First-principles data

BaZn₂O₃ (No. 71) by r2SCAN meta-GGA -> me* 0.34 m₀
Hf3O3N2 (Cmc21) by r2SCAN meta-GGA -> me* 1.60 m₀
C₁₂H₁₉N₃O₅ (No. 5) by r2SCAN+rVV10 -> me* 41.00 m₀
ZrTa(PO₄)₃ (No. 161) by r2SCAN meta-GGA -> me* 3.80 m₀
mangangordonite (MnAl₂(PO₄)₂(OH)₂·8H₂O) by r2SCAN+U -> me* 0.51 m₀
Na₃Pr₂NdSe₆ (No. 12) by r2SCAN+rVV10 -> me* 0.49 m₀
Ba2Ca2Bi2Se (I4/mmm) by r2SCAN+rVV10 -> me* 0.27 m₀
Ag₆HgF₈ (No. 148) by r2SCAN meta-GGA -> me* 0.44 m₀